First-principles data

* Ba8CuAu2 (space group C2/m): r2SCAN volume 52.1 Å³/atom
* orthorhombic In₄IBr₃ (space group Cmmm): r²SCAN+rVV10 volume 36.5 Å³/atom